Within r²SCAN+rVV10, Y₄AsTe₃ (Cmmm) is found to have a position of the reflectivity dip of 580 nm and a reflectance at the dip of 19 %.

Within DFT-r2SCAN, YCoAl2 (Cmmm) is found to have a largest magnetic moment from the spin density integrated over an atomic sphere of 1.15 μB.

Within r²SCAN+rVV10, ordered Cs₀.₅Rb₁.₅S (P4̄m2) is found to have an E_f of -1.23 eV per atom.

Within r²SCAN+rVV10, BaSn₂S₄ (Pnma) is found to have an E_f of -1.03 eV per atom.

ordered Nb₃Sn₀.₇₅Ge₀.₂₅ (Pmmm) was studied in DFT-r2SCAN, where its volume-specific absorption cross-section σ_abs/V of a small sphere in H₂O (400–700 nm) equals 11 μm²/μm³ and its volume-specific absorption cross-section σ_abs/V of a small sphere in H₂O (700–1350 nm) equals 4.2 μm²/μm³.

Li3TaO4 (Pmn21) was studied in DFT-r2SCAN, where its electron effective mass equals 0.71 m_0.

Rb₂SrU₂O₇ (I4/mmm) was studied in r²SCAN+U, where its mean atomic volume equals 17.9 Å³ per atom.

CaCu2Ga2 (P4/nmm) was studied in DFT-r2SCAN, where its bare intraband plasma frequency ħω_p equals 5.98 eV, its smallest principal Drude plasma energy ħω_p equals 4.48 eV, its lowest plasmon excitation energy equals 13.20 eV, its −Re(ε)/Im(ε) at a wavelength of 633 nm equals 1.1, its solar-weighted absorptance of an optically thick sample equals 25 % and its luminous transmittance of a 10 nm thick film equals 32 %.

Within DFT-r2SCAN, GaTaO₄ (C2/m) is found to have a VB1–VB2 splitting of 0.01 eV.

BaSr3In4 (P4/mmm) was studied in DFT-r2SCAN, where its avg. Bader charge (Ba) equals 1.09 e, its avg. Bader charge (Sr) equals 1.28 e and its avg. Bader charge (In) equals -1.24 e.

Within r²SCAN+U, ZnFeIrO6 (P-31c) is found to have an electron mass m* in the basal (ab) plane of 2.6 m_0 and an electron effective mass along c of 3.4 m_0.

Ag₃HfCl₈ (C222) was studied in DFT-HSE06, where its max abs(m) in Ag atomic spheres equals 0.15 μB and its max abs(m) in Cl atomic spheres equals 0.14 μB.

Within r²SCAN+U, Rb₂BiCo₃F₁₂ (C2/m) is found to have a magnetic Curie temperature of 75 K, a mean-field critical temperature of 202 K, a Weiss constant θ of -236 K, a magnon bandwidth of 40 meV, a stiffness constant D in the magnon dispersion E = Dq² of 138 meV Å² and a magnetic exchange stiffness (Aex) of 0.39 pJ/m.

Within DFT-r2SCAN, KBi₃O₄Br₂ (Amm2) is found to have an E_f of -1.44 eV per atom.

IrZnGa₂ (Cmcm) was studied in DFT-r2SCAN, where its avg. Bader vol. (Ir) equals 20.2 Å^3, its avg. Bader vol. (Zn) equals 12.6 Å^3 and its avg. Bader vol. (Ga) equals 13.8 Å^3.

Within DFT-r2SCAN, Ca₂LaVN₄ (Pmn2₁) is found to have a hole effective mass along the a axis of 0.96 m_0, an effective mass of holes in the c direction of 2.2 m_0 and a hole effective mass along [010] of 8.3 m_0.